First-principles data

Within r²SCAN + Landauer transport, the asymmetric 52.2° grain boundary (5 -11 3)/(-5 -9 7) (Σ31) in CsCl-type RuAl (remark: this method missed its lab check on pure metals' clean boundaries; a lower structure may exist; without spin, though a magnetic state lies lower) is found to have a specific resistance of 1.68 fΩ m², a ⟨R⟩ for electrons impinging from the (5 -11 3) grain of 69.1 %, a ⟨R⟩ for electrons impinging from the (-5 -9 7) grain of 69.9 % and a G/A (Landauer) of 0.4141 ×10¹⁵ S/m². Within r²SCAN + Landauer transport, the 33.3°[111] (-1 7 -6)/(-2 3 -1) ATGB in fcc Ir (remark: this method missed its lab check; may not be converged) is found to have a specific resistance of 0.721 fΩ m², a ⟨R⟩ for electrons impinging from the (-1 7 -6) grain of 59.0 %, a ⟨R⟩ for electrons impinging from the (-2 3 -1) grain of 59.3 % and a G/A (Landauer) of 0.8201 ×10¹⁵ S/m². the Σ19 (532)[-111] symmetric tilt grain boundary in fcc Al was studied in LAK + Landauer transport (remark: the same calculation in r2SCAN missed its lab check), where its specific resistance equals 0.363 fΩ m², its R̄ equals 33.4 % and its G/A (Landauer) equals 0.9197 ×10¹⁵ S/m². the bcc Mo(110) / 12.5 H atoms per nm² / bcc Mo(110) junction (listed from the bottom up, close-packed rows parallel) was studied in r²SCAN + Landauer transport (remark: this method missed its lab check on sharp joins of pure metals; an idealized interface), where its specific resistance equals 0.348 fΩ m², its R̄ equals 28.7 % and its G/A (Landauer) equals 0.8249 ×10¹⁵ S/m².